PbZn2Cs4Ge [Amm2, no. 38] was studied in r2SCAN shifted to the HSE06 gap with spin–orbit coupling, where its computed energy difference ΔE (absorption onset minus band gap) equals 0.37 eV, its absorption threshold for vertical transitions at α = 10 μm⁻¹ equals 1.42 eV, its optical absorption coefficient for vertical transitions at a wavelength of 589 nm equals 39 per μm and its limiting efficiency of a 0.5-micrometre-thick solar cell based on the direct absorption spectrum equals 18.5 %.
Within r2SCAN+rVV10 shifted to the HSE06 gap, Bi2DyTl3S6 [C2/m, no. 12] (remark: 4f levels left out) is found to have a computed energy difference ΔE (absorption onset minus band gap) of 0.63 eV, an absorption threshold for vertical transitions at α = 10 μm⁻¹ of 2.55 eV, an optical absorption coefficient for vertical transitions at a wavelength of 589 nm of 0.54 per μm and a limiting efficiency of a 0.5-micrometre-thick solar cell based on the direct absorption spectrum of 13.2 %.